DFT results

According to PBEsol, orthorhombic C3GeSnTi3 in Pmmm has an E_form of 0.12 eV per atom. According to MACE-MPA-0 (machine-learned potential), NaCl-type copper monoxide has a ΔE relative to P42/mmc of 169.8 meV/atom. At the optB88-vdW level, hexagonal NbS2Se2Sn in P-6m2 (at 6 gigapascals) shows a DOS(EF) of 0.443 states/eV per atom. According to MACE-MPA-0 (machine-learned potential), rhombohedral vanadium aluminum oxide VAlO3 in R32 has an incompressibility of 210 GPa. At the LDA (VWN) level, Y3Ni13B2 in P6/mmm shows a total magnetic moment per atom of 0.00 Bohr magnetons per atom. When Y3Ni13B2 (phase not stated) is measured, the saturation moment per atom is 0.0139 μB (5 K, in 5 T, weak ferromagnetism). According to PBE0@PBE, rhombohedral ordered InTe0.5Se0.5 in R3m (-4.5% biaxial strain in (0001), no Poisson relaxation) has a calculated band gap Eg of 1.76 eV. According to r2SCAN, cubic Mo-Co compound MoCo in Pm-3m has a total magnetic moment per atom of 1.26 Bohr magnetons per atom. At the PBE level, trigonal ordered Ga0.5Al0.5N in P3m1 (-1% (11-20) biaxial strain) shows a cell volume per atom of 11.3 A^3/atom. At the r2SCAN level, tetragonal Pt-Rh-Al compound PtRh4Al5 in P4/m (remark: doubtful: it includes the strain energy of another functional's geometry) shows an E_form of -1.13 eV per atom. At the HSE06@PBE level, orthorhombic ordered Zr0.75Hf0.25O2 in Pmm2 (+3% [001] uniaxial strain, lateral dimensions fixed) shows a calculated Eg (direct) of 6.312 eV. At the PBE level, BiBa2NbO6 in P4/mmm shows a DOS within ~0.2 eV of EF of 0.123 states/eV per atom. According to r2SCAN, FeOF in Pmn21 (-2.4% biaxial strain in the (001) plane) has a maximum first-shell bond length around oxygen of 1.897 Å and an out-of-plane strain normal to (001) of 3.077 %.